{"compound": "Zn2AsF", "space_group": "R3m", "system": "at 5 GPa", "method": "GGA-PBEsol", "change in volume [%]": -8.259}
{"compound": "CdGe2SiTe5", "space_group": "P3m1", "system": "-0.8% biaxial strain in the (0001) plane", "method": "DFT-LDA", "volume [Å³/atom]": 25.8}